DFT results

Ge6SSe3Te2 in Cm, no. 8 by PBEsol → lowest zone-center optical phonon frequency (negative if imaginary) 41.17 cm-1
SnGeSe2 in Pmn21, no. 31, Pm ordered phase, 100% dissimilar pairs by rev-vdW-DF2 → theoretical density 5.740 g/cm^3, average nearest-neighbor distance ⟨dNN⟩ 2.683 Å
KLaRu2S6 in P4/mmm, no. 123 by MACE-MPA-0 (machine-learned potential) → lowest zone-center optical phonon frequency (negative if imaginary) -45.76 cm-1
YLuSi2O7 in C2/m, no. 12, under biaxial strain of -1% in the (100) plane by HSE06@PBE → calculated Eg^dir 6.733 eV
K3SbO3 in I-43m by HSE06@PBE → calculated Eg^dir 4.147 eV
Mg3Al2N4 in C2/c, no. 15, ε_[100] = -1.2%, uniaxial by PBE → cell volume per atom 11.0 A^3/atom
Ge3Sn in P3m1 by PET-OMAD-S (machine-learned potential) → lowest zone-center optical phonon frequency (negative if imaginary) 31.03 cm-1
Ge7Se6Te in C2/m, no. 12, at 4.5 GPa by LDA → cell volume per atom 20.4 A^3/atom
HfTiB2 in Pmc21, no. 26, under biaxial strain of -4.5% in the (001) plane by PBE → cell volume per atom 11.1 A^3/atom
NbFeP in F-43m, no. 216 by PBEsol → elastic stiffness constant C44 112.5 GPa, isotropic Poisson ratio (VRH) 0.288, longitudinal wave velocity of the polycrystalline aggregate 7.288 km/s, isotropic aggregate VS 3.977 km/s, θD from the mean sound velocity 549.7 K
LiAgP2Se6 in C2, no. 5 by PBE (remark: doubtful: it includes the strain energy of another functional's geometry) → heat of formation -0.23 eV/atom
TaSi7C4Ge4 in P3m1, no. 156 by r2SCAN → mean density of states in a window of roughly ±0.4 eV centred on EF 0.261 states/eV per atom